DFT results

| compound | space group | functional | result |
|---|---|---|---|
| C₄H₅CdN₂O₄P | P2₁/c | r²SCAN+rVV10 | B0 27 GPa |
| La₂ScAg₃Sn₄ | P-4m2 | r2SCAN | (ρλ)_max (worst transport axis) 149 ×10⁻¹⁶ Ω m² |
| ZnCoSi2O6 | C2/c | r²SCAN+U | average volume of zinc atoms by Bader partitioning 10.6 Å^3; average volume of cobalt atoms by Bader partitioning 9.3 Å^3; average volume of silicon atoms by Bader partitioning 2.8 Å^3; average volume of oxygen atoms by Bader partitioning 14.1 Å^3 |
| Cs3Bi2UTe6 | C2/m | r²SCAN+rVV10 | effective electron mass at 2° to the a direction 0.38 m_e; electron m* (∥ b) 0.43 m_e; effective electron mass at 2° to the ab-plane normal 9.7 m_e |